Computed values

Formula  Space group  Theory  Remark  Result
Y₅Ir₂Sb  I4/mcm, tetragonal  r2SCAN  -  plasma energy 2.29 eV; root-mean-square Fermi velocity 2.48 ×10⁵ m/s; interconnect figure of merit ρλ 25.0 ×10⁻¹⁶ Ω m²; minimum plasma frequency 2.21 eV; max. plasma freq. 2.32 eV; ρλ product along the best axis 24.6 ×10⁻¹⁶ Ω m²
Nb₁₄ZnSn  P4/mmm, tetragonal  r2SCAN  -  width of the photon-energy range with hyperbolic dispersion 0.00 eV; average interband ε₂ between 800 and 2500 nm 53
Tl₂PbInBr₆  R3, rhombohedral  r2SCAN+rVV10  -  In–Br nearest-neighbor distance 2.83 angstrom; Pb–Br nearest-neighbor distance 2.97 angstrom; Tl–Br nearest-neighbor distance 3.32 angstrom
La2Au2As3  C2/m  HSE06  -  calculated band gap with SOC 0.00 eV
Sc₄CoRu  I422, tetragonal  r2SCAN  -  Sc–Co nearest-neighbor distance 2.73 angstrom; Sc–Ru nearest-neighbor distance 2.73 angstrom
Ca₂NiRhGa  Imm2, orthorhombic  r2SCAN  -  small-sphere absorption in water over the 400–700 nm range 20 μm²/μm³; small-sphere absorption in water over the 700–1350 nm range 7.3 μm²/μm³
BaCeAlS₄  P2₁/m, monoclinic  r2SCAN+rVV10  -  formation energy from the elements -2.1 eV/atom
IrPd₂Zn₈  Immm, orthorhombic  r2SCAN  -  atomic volume 14 Å³ per atom
SrMgSi₂  Pnma, orthorhombic  r2SCAN  -  number of electrons in occupied 3p states per Si atom 3.6; occupied Si 3p band center relative to the Fermi level -3.13 eV
Zr2As2TeS  Imm2  r2SCAN  -  occupied Te 5s band center relative to the Fermi level -11.26 eV; number of electrons in occupied 5p states per Te atom 4.2; occupied Te 5p band center relative to the Fermi level -2.92 eV; number of electrons in occupied 3p states per S atom 4.7; occupied S 3p band center relative to the Fermi level -2.89 eV
HfCu₂  I4/mmm, tetragonal  r2SCAN  -  formation energy from the elements -0.1 eV/atom
Mg₂RhHg₂  I4/mmm, tetragonal  r2SCAN  -  formation energy from the elements -0.3 eV/atom
Zr₂NiAl  P1̄, triclinic  r2SCAN  -  small-sphere absorption in water over the 400–700 nm range 16 μm²/μm³; small-sphere absorption in water over the 700–1350 nm range 4.7 μm²/μm³
PbCo2(HPO3)3  Cm  HSE06  -  calculated smallest valence-to-conduction band separation at the same k-point 4.62 eV; calculated band gap with SOC 4.48 eV
Sr₂Ir₄AlGe₃  P4̄m2, tetragonal  r2SCAN  -  Ir–Ge nearest-neighbor distance 2.49 angstrom; Ir–Al nearest-neighbor distance 2.51 angstrom; Sr–Ir nearest-neighbor distance 3.25 angstrom
LiPbScO₄  Imma, orthorhombic  r2SCAN  -  electric field gradient Vzz at Li 0.011 ×10²¹ V/m²; lithium electric field gradient (EFG) asymmetry parameter 0.67; magnitude of the Li quadrupole coupling constant 0.011 MHz; highest Li NQR frequency 0.006 MHz; electric field gradient Vzz at Pb -14.8 ×10²¹ V/m²; lead electric field gradient (EFG) asymmetry parameter 0.54
YbAuAl  Pnma, orthorhombic  r2SCAN  -  optical dielectric constant (real part, 633 nm) -5.2; ε2 at 633 nm 18
Ba3Pt3Zn  C2/m  r2SCAN  -  plasma energy 2.11 eV; root-mean-square Fermi velocity 3.51 ×10⁵ m/s; interconnect figure of merit ρλ 42.7 ×10⁻¹⁶ Ω m²; minimum plasma frequency 1.65 eV; max. plasma freq. 2.39 eV; ρλ product along the best axis 33.3 ×10⁻¹⁶ Ω m²
VPd14Sn  P4/mmm  r2SCAN  -  N_3d(EF) of V in states/(eV·V atom) 1.91; N_4d(EF) of Pd in states/(eV·Pd atom) 0.93; N_5s(EF) of Sn in states/(eV·Sn atom) 0.080; N_5p(EF) of Sn in states/(eV·Sn atom) 0.31
CsZnScTe₂Se  Cmcm, orthorhombic  r2SCAN+rVV10  -  splitting of the top two valence bands 0.10 eV
RaCoO3  P63/mmc  r2SCAN+U  -  magnetic moment 0.0 μB per atom
Pd3Bi2  Ibam  r2SCAN  elastically unstable  calculated density 11.9 g/cm3
C₆H₆ClN  Pnma, orthorhombic  r2SCAN+rVV10  -  number of electrons in occupied 2p states per C atom 2.8; band center ε_2p − E_VBM of occupied C states -5.38 eV; number of electrons in occupied 1s states per H atom 0.6; band center ε_1s − E_VBM of occupied H states -6.84 eV; number of electrons in occupied 2p states per N atom 4.1; band center ε_2p − E_VBM of occupied N states -5.76 eV
MgHPO₃·6H₂O  R3, rhombohedral  r2SCAN+rVV10 shifted to the HSE06 gap  -  n(0) 1.49; ε_inf 2.22; index of refraction n for 589 nm light 1.50; long-wavelength birefringence 0.011; refractive-index anisotropy at 589 nm 0.011; Abbe coefficient 81
K₂DyTmTe₄  P2/m, monoclinic  r2SCAN+rVV10  -  electron effective mass along b 0.41 m_e; effective electron mass at 3° to the a direction 0.43 m_e; electron effective mass along a direction 3° from the reciprocal axis c* 0.76 m_e
La₂ZnIn₃  Pmm2, orthorhombic  r2SCAN  -  plasma energy 3.41 eV; root-mean-square Fermi velocity 4.54 ×10⁵ m/s; interconnect figure of merit ρλ 20.3 ×10⁻¹⁶ Ω m²; minimum plasma frequency 2.86 eV; max. plasma freq. 4.11 eV; ρλ product along the best axis 13.3 ×10⁻¹⁶ Ω m²
Fe₆NiGe  C2/m, monoclinic  r2SCAN  -  NN Fe–Fe separation 2.46 angstrom; Fe–Ni nearest-neighbor distance 2.47 angstrom; Fe–Ge nearest-neighbor distance 2.50 angstrom
Ba₄AgInI₂  P2/m, monoclinic  r2SCAN+rVV10  -  DOS at EF with SOC 0.54 per eV per atom
Tl2F5  C2/c  r2SCAN  -  formation energy from the elements -2.0 eV/atom
Ni20Zn3P6  Fm-3m  r2SCAN  -  bare Drude plasma energy 1.59 eV; lowest plasmon energy 20.23 eV; −ε1/ε2 at 633 nm 0.26; total solar absorptance of an opaque surface 42 %; VLT (10 nm film) 29 %; average interband ε₂ between 800 and 2500 nm 47
Li₂BaPu₂O₇  I4/mmm, tetragonal  r2SCAN  -  splitting between the top valence band and the next same-spin band 0.05 eV
Sc₄CS₂  Cmmm, orthorhombic  r2SCAN  -  average Bader charge of Sc 1.45 e; average Bader charge of C -2.31 e; average Bader charge of S -1.75 e